Computed values

Compound & Symmetry & System & Functional & Remark & Result \\
\hline
single Ru-for-Al substitution 2.1 Å under the mixed Al–Ni termination of NiAl(110) & - & - & BEEF-vdW on rescaled rev-vdW-DF2 geometries & the same calculation in rev-vdW-DF2 missed its lab check on pure metals & reaction energy ΔE for host + Ru(s) → Ru-substituted host + Al(s) 1.83 eV; solute segregation energy (zero at the corresponding site 4.2 Å deep, negative where this site is more stable) -0.17 eV \\
the Σ83 (119)[1-10] symmetric tilt grain boundary in fluorite NiSi2 & - & - & r2SCAN & - & maximum interstitial hole radius (hole center to nearest nucleus) 2.56 Å \\
wurtzite-type AlN with boron substituted on 6.25% of the cation sites & - & no applied stress, one quasirandom Al$_{45}$B$_3$N$_{48}$ supercell, lowest-energy route found for polarity inversion of 48 f.u., path unconstrained & HSE06 on r²SCAN+rVV10 geometries & not checked against measurements & switching barrier E$_b$ 82.4 meV per formula unit \\
elementary step *CH$_3$C(O)$_2$CHC(CH$_3$)O → *acac + *O over Ni(111) & - & acac: acetylacetonate & rev-vdW-DF2 & this method missed its lab check & E$_a$ from the adsorbed reactant 0.07 eV \\
InGaZnO$_4$ in a low-density amorphous state at 5.53 g/cm³ & - & Ga atom (bonded to 4 O; 2.60 Å from the defect) at an O vacancy (charge 0; the missing O was bonded to 1 In, 1 Ga and 1 Zn; nearest metals Zn at 2.2 Å, In at 2.2 Å, Ga at 2.6 Å, Zn at 3.2 Å and Zn at 3.3 Å) & r2SCAN & not checked against measurements; a learned potential made the glass; it may ionize in a larger cell; with the core hole its sign may differ & initial-state Ga 1s binding energy relative to the average for gallium in the defect-free film 0.39 eV; Ga 1s BE shift (initial state only, same atom, defective minus pristine) 0.35 eV \\
hydroxylated monoclinic ZrO2(-111), with 4.5 bridging OH per nm² & - & O atom (in CHO2; bonded to C, and to Zr of the surface; one of 2 alike) of reacted HCOOH (split into CHO2 (on Zr) and H (on O)), coverage 0.75 per nm² & r²SCAN on r²SCAN+rVV10 geometries & other products may be lower & Bader atomic charge q(O) in the electronic ground state -1.23 e; net Bader charge of the core-ionized oxygen atom, core-hole charge included -0.71 e; change in adsorbate Bader electron population from the ground state to the core-hole state (overestimates electron transfer) 0.21; peak-to-peak variation of the initial-state oxygen 1s shift among like atoms 0.14 eV \\
interstitial hydrogen in amorphous indium gallium zinc oxide (In:Ga:Zn = 4:1:1) & - & E$_F$ at the CBM, referenced to ½H$_2$ & HSE06 (relaxed in HSE06) & a learned potential made the glass; the activation energy is too high, to judge by measurements & σ over samples of min E$_f$ + E$_m$ (long-range), charge +1 0.06 eV \\
wurtzite-type GaN with boron substituted on 16.7% of the cation sites & - & (0001) layer biaxially strained by -1%, one Ga$_{40}$B$_8$N$_{48}$ quasirandom cell, no configurational averaging & r²SCAN+rVV10 & not checked against measurements & ε$_⊥$(0) relative to c at fixed strain 9.57; ε$_∥$(0) for E ∥ c at fixed strain 11.56 \\
Ir in place of one Si atom 6.1 Å below the Si-terminated CoSi2(111) surface & - & - & rev-vdW-DF2 & this method missed its lab check on pure metals; the thin clean slab is slightly more stable with its upper planes slid & reaction energy ΔE for host + Ir(s) → Ir-substituted host + Si(s) 0.36 eV \\
interstitial B at the coincidence interface of Al$_3$Sc(111) with N-terminated WC-type TaN(0001) & - & solute coverage 1 atom per 0.87 nm², 1:4 coincidence cell, 0° rotation, TaN strained -1.6% and -1.6% & RPBE & the same calculation in r2SCAN missed its lab check; an idealized interface, with no sites tried inside the TaN; the conductor would break within itself first; the fracture surfaces are metastable & solute-induced change in the work of separation per solute atom in the Rice-Wang model, solute on the Al$_3$Sc side after fracture (negative = embrittling) -1.03 eV \\
amorphous silicon oxycarbide with 9% C and no H (modelled as Si42C10O64) & - & reaction Si-O + HF → Si-F + H-O of one molecule with one Si-O bond, mean over 3 typical bonds & r²SCAN+rVV10 & barely checked against measurements; the glass is a bond-switching model; probably about 0.2 eV too low, to judge by coupled cluster on molecules; at some sites the attacked bond doesn't fully break; at some sites a higher saddle may lie on the way & ΔE‡ (relative to the separated gas molecule and glass) 0.82 eV; activation energy E$_a$ from the lowest-energy pre-reaction state at the bond 1.27 eV \\
amorphous In-Ga-Zn oxide (In:Ga:Zn = 3:1:1) & - & Zn atom (neighbours O at 1.90, 1.91, 1.98 and 2.11 Å; nearest metal In at 3.06 Å; 2.87 Å from the defect) at interstitial H (charge +1; as a hydroxyl; nearest metals In at 2.6 Å, In at 2.7 Å, Zn at 2.9 Å, In at 2.9 Å and In at 3.1 Å) & HSE06 ΔSCF on r²SCAN geometries & not checked against measurements; a learned potential made the glass; without the cell's charged background, about 0.2 eV higher per unit of positive charge & Zn 2p core-level shift (CLS) from the mean Zn binding energy in the pristine film 0.43 eV \\
the aqueous cleavage of the Si-C bond of Si(OH)2F-CH3 (a cluster model of a low-k organosilicate) by HF2⁻ & - & 3 further explicit waters, etchant at 1 mol/L, direct path with no adduct & PBE0-D3(BJ)/SMD//B3LYP-D4 & this method missed its lab check & relative Gibbs energy of the pre-reactive complex (25 °C, separated reactants as zero) 6.2 kJ mol⁻¹; Gibbs energy of the transition state relative to the separated reactants (Si-F forms, Si-C breaks and H transfer, 25 °C) 146.2 kJ/mol; Gibbs free energy change from the separated reactants to the product complex at 25 °C -85.0 kJ mol⁻¹ \\
a-InGaZnO (In:Ga:Zn = 5:1:6) & - & O atom (neighbours Zn at 2.00 Å (which has 4 O), In at 2.04 Å (4 O), Zn at 2.05 Å (4 O)), pristine structure from quench run 4, 1 eV line broadening, absolute energy scale set by the measured peak of ZnO & r²SCAN with a full core hole & such values missed their lab check; a learned potential made the glass & O K-edge absorption onset at a cross section of 0.25 Mb 530.59 eV; O K-edge absorption centroid position in the 528–548 eV window 538.29 eV; energy of the 1st of 3 peaks in the oxygen K-edge X-ray absorption spectrum 534.0 eV; O K-edge absorption peak energy (2nd of 3 peaks) 536.1 eV; energy of the 3rd of 3 absorption maxima at the oxygen K edge 544.9 eV \\
magnesium oxide & No. 225 & fully relaxed (001)[100] shear deformation & PBEsol & not checked against measurements & γ$_{eng}$ at τ$_{peak}$ 24.5 % \\
crystalline InGaZnO$_4$ (R3m) containing 7.7×10²⁰ cm⁻³ of substitutional Hf on 6.25% of the Ga positions & - & crystalline, separate Ga and Zn layers, periodic dopants (q = 0), undoped r2SCAN cell, w/o SOC & r2SCAN & the same calculation in HSE06 missed its lab check & increase in the optical gap ΔE$_g$,opt (undoped host, rigid bands, equal electron density) 1.005 eV; m*$_e$,opt of the undoped host in the RBA at matched carrier density 0.391 m₀; unscreened plasma frequency ħω_p (rigid-band model of the undoped host, same electron density) 1.64 eV \\